According to HSE06, Cs3Ag2AuCl6 (C2/m) (remark: without LO-TO splitting) has a top optical phonon of 338 cm⁻¹.

According to PBEsol, tetragonal Ga2GeTe (No. 122) ((001)-plane biaxial strain: +3%, cell clamped out of plane) (remark: without LO-TO splitting) has a top optical phonon of 265 cm⁻¹.

At the PBEsol level, orthorhombic WSnO5 (No. 38) (remark: without LO-TO splitting) shows a top optical phonon of 894 cm⁻¹.

At the r2SCAN level, trigonal Al2GaAsSb2 (No. 156) (remark: without LO-TO splitting) shows a top optical phonon of 361 cm⁻¹.

According to PET-OMat-S (machine-learned potential), cubic AlPtAuMg (No. 216) (remark: without LO-TO splitting) has a top optical phonon of 280 cm⁻¹.

At the GFN1-xTB (tight binding) level, In3AlP2As2 (P3m1) (remark: without LO-TO splitting) shows a top optical phonon of 363 cm⁻¹.

According to r2SCAN, La2Br4ICl (Amm2) (+3.6% shear strain between [010] and [100]) (remark: without LO-TO splitting) has a top optical phonon of 214 cm⁻¹.

According to BEEF-vdW, L12 TiPt3 (No. 221) (remark: without LO-TO splitting) has a top optical phonon of 162 cm⁻¹.

According to PET-MAD-S 1.6 (machine-learned potential), tetragonal Ca2GeTe2F2 (No. 115) (remark: without LO-TO splitting) has a top optical phonon of 287 cm⁻¹.

At the PBEsol level, orthorhombic ordered CuSn0.5Si0.5O3 (No. 25) (+1.5% shear deformation between [100] and [010]) (remark: not the ground state; doubtful: it relaxed to a cell whose proportions differ from the given one's by over 8%; without LO-TO splitting) shows a top optical phonon of 891 cm⁻¹.

According to SOGGA, B2 MgAu (ε_biax = +2.25% in the (001) plane) (remark: without LO-TO splitting) has a top optical phonon of 210 cm⁻¹.

At the PBEsol level, cubic InB3N4 (No. 215) (remark: without LO-TO splitting) shows a top optical phonon of 992 cm⁻¹.

According to r2SCAN, monoclinic Hg2Cd2Mg2TeS5 (No. 5) (+3% uniaxial deformation along [010], cell otherwise fixed) (remark: without LO-TO splitting) has a top optical phonon of 327 cm⁻¹.

At the PBEsol level, orthorhombic NaPS3 (No. 71) (remark: without LO-TO splitting) shows a top optical phonon of 646 cm⁻¹.

According to r2SCAN, orthorhombic Al2CoY (No. 63) (uniaxial strain ε = +0.5% along [100]) (remark: without LO-TO splitting) has a top optical phonon of 358 cm⁻¹.

According to PET-OMat-S (machine-learned potential), tetragonal Al4CuIr2Mo (No. 99) (remark: without LO-TO splitting) has a top optical phonon of 404 cm⁻¹.

According to r2SCAN+D3(BJ), K2AcLaS4 (P2/m) (remark: without LO-TO splitting) has a top optical phonon of 258 cm⁻¹.

At the r2SCAN level, orthorhombic Ni5Hf (No. 65) (ε_biax = +1.5% in the (100) plane) (remark: without LO-TO splitting) shows a top optical phonon of 259 cm⁻¹.

According to BEEF-vdW, InTe (Fm-3m) (remark: without LO-TO splitting) has a top optical phonon of 69 cm⁻¹.

At the PBEsol level, hexagonal Ni2Nb (No. 191) (remark: without LO-TO splitting) shows a top optical phonon of 278 cm⁻¹.

According to r2SCAN, orthorhombic Mo2Nb (No. 63) (remark: without LO-TO splitting) has a top optical phonon of 262 cm⁻¹.

At the GFN1-xTB (tight binding) level, Bi3AsSe6 (R3m) (remark: without LO-TO splitting) shows a top optical phonon of 242 cm⁻¹.

According to r2SCAN, InGa2Al2N5 (Imm2) (remark: without LO-TO splitting) has a top optical phonon of 768 cm⁻¹.

At the r2SCAN+D4 level, K3RbI4 (Cmmm) (remark: without LO-TO splitting) shows a top optical phonon of 125 cm⁻¹.